crystal & system & functional & remark & result \\
\hline
low-cristobalite SiO$_{2}$ (101) facet terminated by single silanols at 4.9/nm² & surface O atom (bonded to Si, and to Si of the adsorbate; 0.4 Å below the adsorbate-free surface's top heavy atom) beside the adsorbed product of the step O-H* + Si(nPr)(OMe)3 → O-Si(nPr)(OMe)2* + MeOH, θ = 0.61 nm⁻² & r2SCAN ΔSCF on r2SCAN+rVV10 geometries & its lab check passed, but had no case like this; the product may have lower forms & binding energy E$_{b}$ of the oxygen 1s level with respect to the vacuum level of the surface without adsorbates (calibrated to one measured line) 537.98 eV; ΔE$_{B}$(O 1s) relative to the substrate line 0.01 eV; initial-state part of BE(O 1s) − BE(substrate O 1s) 0.08 eV; screening component of the substrate-referenced oxygen 1s binding-energy shift -0.07 eV \\
adsorbate-free Co (0001) facet & O atom (bonded to H and C, and to Co of the surface) of intact adsorbed MeOH, θ = 1.19 nm⁻² & r2SCAN ΔSCF on r2SCAN+rVV10 geometries & - & binding energy E$_{b}$ of the oxygen 1s level with respect to the Fermi energy after calibration to one experimental line 533.13 eV \\
clean m-HfO$_{2}$(001) & O atom (in O2; bonded to O, and to 2 Hf of the surface; O-O 1.40 Å, O-surface Hf 2.19 to 2.30 Å) of reacted O3 (split into O2 (on Hf) and O (on Hf and O)), θ = 0.95 nm⁻² & PBEsol ΔSCF on r2SCAN+rVV10 geometries & its lab check passed, but had no case like this; the surface is metastable, as it has a lower form; other products may be lower; less sure, as electrons probably drifted into a level that the hole pulls down & binding energy E$_{b}$ of the oxygen 1s level with respect to the vacuum level of the surface without adsorbates (calibrated to one measured line) 538.46 eV; ΔE$_{B}$(O 1s) relative to the substrate line 2.28 eV \\
adsorbate-free Ir (111) facet & O atom (bonded to Ru) of intact adsorbed RuO4, θ = 0.98 nm⁻² & PBEsol ΔSCF on r2SCAN+rVV10 geometries & its lab check passed, but had no case like this; at best metastable, as a reacted form is lower & binding energy E$_{b}$ of the oxygen 1s level with respect to the Fermi energy after calibration to one experimental line 529.37 eV \\
pristine MgO(100) & O atom (bonded to H and C, and to Mg of the surface; donating an H bond to O) of intact adsorbed acetylacetone (enol), θ = 0.71 nm⁻² & PBEsol ΔSCF on r2SCAN+rVV10 geometries & at best metastable, as a reacted form is lower; less sure, as electrons probably drifted into a level that the hole pulls down & binding energy E$_{b}$ of the oxygen 1s level with respect to the vacuum level of the surface without adsorbates (calibrated to one measured line) 538.56 eV; ΔE$_{B}$(O 1s) relative to the substrate line 4.52 eV \\
hydroxylated α-Al$_{2}$O$_{3}$(0001) surface with 15.3 bridging OH groups per nm² & surface O atom (bonded to 2 Al, and to C of the adsorbate; accepting an H bond from O; level with the adsorbate-free surface's top heavy atom) beside reacted CH2 (turned into CH3 (with H from the slab, on O)), θ = 0.73 nm⁻² & r2SCAN ΔSCF on r2SCAN+rVV10 geometries & other products may be lower & binding energy E$_{b}$ of the oxygen 1s level with respect to the vacuum level of the surface without adsorbates (calibrated to one measured line) 535.58 eV; ΔE$_{B}$(O 1s) relative to the substrate line 1.34 eV; initial-state part of BE(O 1s) − BE(substrate O 1s) 0.73 eV; screening component of the substrate-referenced oxygen 1s binding-energy shift 0.61 eV \\
pristine TiN(100) & O atom (bonded to C, and to Ti of the surface; accepting an H bond from O) of intact adsorbed hexafluoroacetylacetone (enol), θ = 0.86 nm⁻² & PBEsol ΔSCF on r2SCAN+rVV10 geometries & its lab check passed, but had no case like this; at best metastable, as a reacted form is lower & binding energy E$_{b}$ of the oxygen 1s level with respect to the Fermi energy after calibration to one experimental line 531.55 eV \\
hydroxylated w-ZnO(0001) with a bridging OH coverage of 5.6 nm⁻² & surface O atom (bonded to H and 2 Zn; accepting an H bond from O; 0.1 Å above the adsorbate-free surface's top heavy atom) beside the adsorbed product of the step O-H* + Hf(NMe2)4 → O-Hf(NMe2)3* + HNMe2, θ = 0.92 nm⁻² & HSE06 ΔSCF on r2SCAN+rVV10 geometries & its lab check passed, but had no case like this; the slab has an unscreened polarization field; the slab's own field lowers the top's lines by roughly 0.2 eV against the substrate's; the product may have lower forms & binding energy E$_{b}$ of the oxygen 1s level with respect to the vacuum level of the surface without adsorbates (calibrated to one measured line) 534.61 eV; ΔE$_{B}$(O 1s) relative to the substrate line 1.49 eV \\
amorphous InGaZnO4 with 6.9 OH per nm² & surface O atom (bonded to 2 Zn, and to Hf of the adsorbate; accepting an H bond from O; 1.7 Å below the adsorbate-free surface's top heavy atom) beside intact adsorbed HfCl4, coverage 0.86 per nm² & PBEsol ΔSCF on r2SCAN+rVV10 geometries & its lab check passed, but had no case like this; one small patch, and a learned potential made the glass; the surface is metastable, as it has a lower form; a bond of the surface opens & binding energy E$_{b}$ of the oxygen 1s level with respect to the vacuum level of the surface without adsorbates (calibrated to one measured line) 534.72 eV; ΔE$_{B}$(O 1s) relative to the substrate line 0.08 eV \\
amorphous Ta2O5 between TiN(001) electrodes with 5.2 more O per nm² & O atom (bonded to 1 Ti at 1.83 Å and 1 Ta at 1.86 Å with an angle of 121°; 1.8 Å into the amorphous Ta2O5 from the electrode's outer plane) in a stack & LAK ΔSCF on r2SCAN geometries & atoms' shifts narrowly missed their lab check; one small model of the interface; the oxide's binding energies are probably too high & binding energy of the oxygen 1s core level from the Fermi energy, calibrated using one experimental line 529.76 eV \\
adsorbate-free Mo (110) facet & O atom (in CH3O; bonded to C, and to 3 Mo of the surface) of reacted Si(nPr)(OMe)3 (split into C5H13O2Si (on Mo) and CH3O (on Mo)), θ = 0.65 nm⁻² & PBEsol ΔSCF on r2SCAN+rVV10 geometries & its lab check passed, but had no case like this; other products may be lower & binding energy E$_{b}$ of the oxygen 1s level with respect to the Fermi energy after calibration to one experimental line 532.30 eV \\
pristine NiAl(110) & O atom (bonded to C, and to Al of the surface; one of 2 alike) of intact adsorbed W(CO)6, θ = 1.08 nm⁻² & r2SCAN ΔSCF on r2SCAN+rVV10 geometries & its lab check passed, but had no case like this; at best metastable, as a reacted form is lower & binding energy E$_{b}$ of the oxygen 1s level with respect to the Fermi energy after calibration to one experimental line 531.63 eV \\
Si(100)-p(2×2) (clean, buckled dimers) & O atom (bonded to N) of intact adsorbed N2O, θ = 0.85 nm⁻² & HSE06 ΔSCF on r2SCAN+rVV10 geometries & at best metastable, as a reacted form is lower; less sure, as electrons probably drifted into a level that the hole pulls down & binding energy E$_{b}$ of the oxygen 1s level with respect to the vacuum level of the surface without adsorbates (calibrated to one measured line) 535.68 eV \\
hydroxylated bixbyite In2O3(111), with 3.4 bridging OH per nm² & surface O atom (bonded to 4 In; 1.9 Å below the surface's top heavy atom; one of 9 alike) & HSE06 ΔSCF on r2SCAN+rVV10 geometries & - & O 1s core ionization energy (vacuum-level reference, calibrated using one measured peak) 533.95 eV; ΔE$_{B}$(O 1s) relative to the substrate line 0.13 eV \\
Ru(0001) surface with a 1/4 ML p(2×2) oxygen adlayer in hcp hollow sites & O atom (bonded to C, and to 2 Ru of the surface) of intact adsorbed butanal, θ = 0.99 nm⁻² & RPBE ΔSCF on r2SCAN+rVV10 geometries & its lab check passed, but had no case like this & binding energy E$_{b}$ of the oxygen 1s level with respect to the Fermi energy after calibration to one experimental line 530.63 eV \\
GaN(0001) with H$_{2}$O adsorbed on a quarter of the first-layer Ga atoms and OH on all the others & surface O atom (bonded to Ga, and to Si of the adsorbate; 0.1 Å above the adsorbate-free surface's top heavy atom) beside the adsorbed product of the step O-H* + SiMe3(NMe2) → O-SiMe3* + HNMe2, θ = 0.95 nm⁻² & PBEsol ΔSCF on r2SCAN+rVV10 geometries & its lab check passed, but had no case like this; the slab has an unscreened polarization field; the surface is metastable, as it has a lower form; the slab's own field lowers the top's lines by roughly 0.2 eV against the substrate's; the product may have lower forms & binding energy E$_{b}$ of the oxygen 1s level with respect to the vacuum level of the surface without adsorbates (calibrated to one measured line) 535.33 eV \\